Calculated properties

| Compound | Symmetry | System | Functional | Remark | Result |
|---|---|---|---|---|---|
| Al1 Sc2 Zn2 | P4/mbm, No. 127 | (100) surface, d$_{slab}$ = 6.7 Å | PET-OMAD-S (machine-learned potential) | - | E$_{surf}$ 1.44 J m⁻² |
| Ge2 Hf1 O6 Ti1 | R3m, No. 160 | neutral missing Ge atom (site 2 of 2), simulation box of 40 atoms | r2SCANh+SOC | - | calculated largest eigenvalue gap in the neighborhood of the Fermi level 2.625 eV; calculated energy gap between occupied and unoccupied states 2.625 eV |
| CuAuSn | I4/mmm | Li substituting for Au, 1 in 10 | vdW-DF-cx | - | N(E) within ~0.4 eV of E$_{F}$ 0.312 states/eV per atom |
| Ni1 Pt3 Si4 | Pm, No. 6 | - | DFT (PBEsol) | - | E$_{f}$ -0.70 eV/atom |
| In3 P1 Sb2 | P$\bar{3}$m1, No. 164 | neutral P on the Sb site, simulation box of 24 atoms | HSE06 hybrid DFT | - | N(E) within ~0.4 eV of E$_{F}$ 0.380 states/eV per atom |
| stannite copper cobalt tin selenide | - | - | r2SCAN meta-GGA | - | maximum site-projected spin moment 2.312 μB |
| Al12 W1 | Im$\bar{3}$, No. 204 | Pb replacing W, 1-in-4 replacement | DFT (PBEsol) | doubtful | substitutional energy 3.36 eV |
| Mo2SSe2Te | Cm | sheet, 4 layers | PET-OMAD-S+D3(BJ) (machine-learned potential) | - | cleavage energy 0.90 J m⁻² |